[r2SCAN+rVV10] a shorted capacitor of polar (Pca21) ZrO2 (001) between Ir(111) electrodes, 8 cation planes thick, fcc Ir strained to fit the film, abrupt single-domain model, polarization counted from cubic fluorite, at the interface that the polarization points toward (remark: not checked against measurements; the electrode is strained by up to 6.2%): number of contacts from film O to electrode Ir, normalized by interface area = 7.5 per nm², d_min(O_film–Ir_electrode) = 2.14 Å, mean interfacial bond length between film O and electrode Ir = 2.18 Å, number of contacts from film Zr to electrode Ir, normalized by interface area = 30.0 per nm², d_min(Zr_film–Ir_electrode) = 2.68 Å, mean interfacial bond length between film Zr and electrode Ir = 3.18 Å
[r2SCAN+rVV10] tetragonal PbZr0.5Ti0.5O3(001) film (space group P4mm) between two short-circuited IrO2-terminated SrIrO3(001) electrodes, 17 cation planes thick, ending in PbO, ordered alloy, cubic perovskite SrIrO3 strained to fit the film, abrupt single-domain model, at the interface that the polarization points away from (remark: not checked against measurements): number of contacts from film O to electrode Ir, normalized by interface area = 6.3 per nm², d_min(O_film–Ir_electrode) = 1.89 Å, mean interfacial bond length between film O and electrode Ir = 1.92 Å